Task: estimate the RPBE-D3//r2SCAN+rVV10 result for acetylacetone (enol) adsorbed on Si(111), with one CH3 on each top Si atom (coverage 0.87 per nm², intact) (remark: not checked against measurements).
Answer: adsorbate binding energy E$_{b}$ (more negative = stronger binding) -0.38 eV

Task: estimate the rev-vdW-DF2//r2SCAN+rVV10 result for SiHMe3 adsorbed on a free monolayer of WSe2 (coverage 0.66 per nm², intact) (remark: not checked against measurements).
Answer: adsorbate binding energy E$_{b}$ (more negative = stronger binding) -0.32 eV

Task: estimate the r2SCAN+rVV10 result for NH$_{3}$ on hydroxylated α-quartz SiO$_{2}$(0001) with 9.7 geminal (Q2) silanols per nm² (coverage 0.70 per nm², intact) (remark: this method missed its lab check).
Answer: adsorbate binding energy E$_{b}$ (more negative = stronger binding) -0.59 eV

Q: What does RPBE-D3//r2SCAN+rVV10 give for SbMe3 adsorbed on hydroxylated α-Al2O3(0001), with 15.3 bridging OH per nm² (coverage 0.73 per nm², intact) (remark: not checked against measurements)?
A: The adsorbate binding energy E$_{b}$ (more negative = stronger binding) is -0.60 eV.

Q: What does optB88-vdW//rev-vdW-DF2 give for CH3CHCH2 adsorbed on Mo/Si-terminated tetragonal MoSi2(110) (remark: the same calculation in rev-vdW-DF2 missed its lab check)?
A: The adsorption energy ΔE$_{ads}$ (exothermic negative) is -1.15 eV and the E$_{f}$ (vs. CH$_{4}$(g), H$_{2}$(g)) is 1.66 eV.

Task: estimate the optB88-vdW//rev-vdW-DF2 result for CO$_{2}$* on Si-terminated Mo$_{5}$Si$_{3}$(110) (remark: the same calculation in rev-vdW-DF2 missed its lab check).
Answer: adsorption energy ΔE$_{ads}$ (exothermic negative) -0.67 eV and ΔE$_{f}$ (vs. H$_{2}$O(g), CH$_{4}$(g), H$_{2}$(g)) 1.20 eV

Task: estimate the rev-vdW-DF2//r2SCAN+rVV10 result for iPrOH adsorbed on amorphous InGaZnO4 with 6.9 OH per nm² (coverage 0.86 per nm², intact) (remark: not checked against measurements; one small patch, and a learned potential made the glass; the surface is metastable, as it has a lower form).
Answer: adsorbate binding energy E$_{b}$ (more negative = stronger binding) -0.94 eV

Q: What does rev-vdW-DF2//r2SCAN+rVV10 give for CF$_{3}$COOH/a-HfO$_{2}$ with 6.7 surface OH groups per nm² (coverage 0.84 per nm², intact) (remark: not checked against measurements; one small patch, and a learned potential made the glass; at best metastable, as a reacted form is lower in r2SCAN+rVV10; a bond of the surface opens)?
A: The adsorbate binding energy E$_{b}$ (more negative = stronger binding) is -0.98 eV.

Task: estimate the rev-vdW-DF2 result for acetone adsorbed on Mo(110), with half a layer of O in threefold hollows (2×1) (coverage 0.89 per nm², intact) (remark: not checked against measurements).
Answer: adsorbate binding energy E$_{b}$ (more negative = stronger binding) -1.18 eV

Q: What does RPBE//rev-vdW-DF2 give for NO on Al/Sc-terminated Al$_{3}$Sc(111) (remark: the same calculation in rev-vdW-DF2 missed its lab check)?
A: The adsorption energy ΔE$_{ads}$ (exothermic negative) is -2.42 eV and the ΔE$_{f}$ (vs. NH$_{3}$(g), H$_{2}$O(g), H$_{2}$(g)) is 1.67 eV.

Task: estimate the ωB97M-V//r2SCAN+rVV10 result for SiH$_{4}$/AlN(10-10)-(NH$_{2}$,H) with one NH$_{2}$ on every top Al and one H on every top N (coverage 1.08 per nm², intact) (remark: not checked against measurements).
Answer: adsorbate binding energy E$_{b}$ (more negative = stronger binding) -0.29 eV

Q: What does r2SCAN+rVV10 give for H2S adsorbed on zinc-blende ZnS(110), with one H2S for each top Zn, a third of them split into SH and H (coverage 0.82 per nm², intact) (remark: not checked against measurements)?
A: The adsorbate binding energy E$_{b}$ (more negative = stronger binding) is -0.31 eV.

Task: estimate the rev-vdW-DF2//r2SCAN+rVV10 result for H$_{2}$O on the fluorinated (0001) surface of wurtzite ZnO, bridging F density 5.6 nm⁻² (coverage 0.92 per nm², intact) (remark: not checked against measurements; the slab has an unscreened polarization field; a bond of the surface opens).
Answer: adsorbate binding energy E$_{b}$ (more negative = stronger binding) -1.00 eV

Q: What does ωB97M-V//r2SCAN+rVV10 give for TaF5 adsorbed on hydroxylated anatase TiO2(001), with 4.7 terminal OH per nm² (coverage 0.78 per nm², intact) (remark: not checked against measurements; partly dissociated, with a bond stretched by over 18%; the real surface's reconstruction is left out; counts from the monomer, though the vapour can be largely dimers; a bond of the surface opens)?
A: The adsorbate binding energy E$_{b}$ (more negative = stronger binding) is -2.35 eV.

Task: estimate the r2SCAN+rVV10//rev-vdW-DF2 result for adsorbed PtCl₂ on the Si-terminated (011) facet of PtSi (axes chosen so that b < a < c) (remark: the same calculation in rev-vdW-DF2 missed its lab check).
Answer: adsorption energy ΔE$_{ads}$ (exothermic negative) -4.82 eV and E$_{form}$ (ref. Pt(s), HCl(g), H$_{2}$(g)) -1.92 eV

Task: estimate the ωB97M-V//r2SCAN+rVV10 result for CH$_{4}$ on (2×1) Si$_{0.5}$Ge$_{0.5}$(100) with the dimer dangling bonds saturated by chlorine, one Cl per dimer atom (coverage 0.82 per nm², intact) (remark: not checked against measurements; one random arrangement of the alloy).
Answer: adsorbate binding energy E$_{b}$ (more negative = stronger binding) -0.12 eV

Q: What does optB88-vdW//rev-vdW-DF2 give for Ir(acac)3 adsorbed on Ir(111) precovered with 7.4 Si per nm² (1.61 nm² cell, acac: acetylacetonate) (remark: the same calculation in rev-vdW-DF2 missed its lab check on clean surfaces)?
A: The adsorption energy ΔE$_{ads}$ (exothermic negative) is -2.31 eV and the E$_{ads}$ − E$_{ads}$(clean surface), positive if weaker is -0.09 eV.

Q: What does r2SCAN+rVV10 give for HfBr$_{4}$ adsorption on TiN(111) carrying a complete O overlayer in the positions of the next N plane (coverage 1.08 per nm², intact) (remark: not checked against measurements; an idealized termination)?
A: The adsorbate binding energy E$_{b}$ (more negative = stronger binding) is -0.53 eV.

Q: What does RPBE-D3//r2SCAN+rVV10 give for H$_{2}$O on fluorinated bixbyite Y$_{2}$O$_{3}$(111) (9.3 F/nm²) (coverage 0.52 per nm², intact) (remark: not checked against measurements; one of several forms of this termination)?
A: The adsorbate binding energy E$_{b}$ (more negative = stronger binding) is -0.72 eV.

Task: estimate the RPBE-D3//r2SCAN+rVV10 result for ZnEt2 adsorbed on hydroxylated bixbyite In2O3(111), with 3.4 bridging OH per nm² (coverage 0.56 per nm², intact) (remark: not checked against measurements; at best metastable, as a reacted form is lower in r2SCAN+rVV10; a bond of the surface opens).
Answer: adsorbate binding energy E$_{b}$ (more negative = stronger binding) -0.54 eV

Task: estimate the HSE06-D3//r2SCAN+rVV10 result for Zr(NMe2)4 adsorbed on β-Si3N4(0001) with 6.0 NH2 and 6.0 NH per nm² (coverage 0.67 per nm², intact) (remark: not checked against measurements).
Answer: adsorbate binding energy E$_{b}$ (more negative = stronger binding) -0.98 eV

Task: estimate the rev-vdW-DF2 result for RuCp2 adsorbed on bare Co(0001) (coverage 1.19 per nm², intact) (remark: the same calculation in r2SCAN+rVV10 missed its lab check; at best metastable, as a reacted form is lower in r2SCAN+rVV10).
Answer: adsorbate binding energy E$_{b}$ (more negative = stronger binding) -0.66 eV

Q: What does optB88-vdW//rev-vdW-DF2 give for CH$_{4}$ adsorbed on the Pt(111) surface (remark: the same calculation in rev-vdW-DF2 missed its lab check)?
A: The adsorption energy ΔE$_{ads}$ (exothermic negative) is -0.19 eV.

Q: What does RPBE//rev-vdW-DF2 give for CO$_{2}$ adsorbed on Ru(0001) with a precoverage of 9.8 CO nm⁻² (1.02 nm² cell) (remark: the same calculation in rev-vdW-DF2 missed its lab check on clean surfaces)?
A: The adsorption energy ΔE$_{ads}$ (exothermic negative) is 0.27 eV.